Computed values

clean molybdenum (110) surface, tetrakis(dimethylamido)molybdenum adsorbed on a full inhibitor layer of acetylacetone (enol) (bound by Hacac → C5H7O2* + ½ H2; 3.3 per nm²), 1.54 nm² cell, gas at 10 Pa
functional: transition-state theory on optB88-vdW//r2SCAN+rVV10
remark: not checked against measurements; with estimated vibrations
log10 of the equilibrium fractional coverage by the intact molecule, ignoring reactions (250 °C): -7.0

OH-terminated amorphous Al<sub>2</sub>O<sub>3</sub> (7.2 OH nm⁻²), HfCl4 adsorbed, 1.11 nm² cell, gas at 10 Pa
functional: transition-state theory on optB88-vdW//r2SCAN+rVV10
remark: not checked against measurements; includes a surface proton's move; one patch of a glass that a learned potential made; the slab has a lower form
log10 of the equilibrium fractional coverage by the intact molecule, ignoring reactions (250 °C): 0.0